Task: estimate the optB86b-vdW on r2SCAN geometries result for vacancy-mediated silver diffusion in cubic NiSi2 in Fm-3m (replacing silicon, with a silicon-site vacancy as its partner) (remark: the same calculation in r2SCAN missed its lab check; an upper bound).
Answer: Ea for diffusion at constant cv 1.37 eV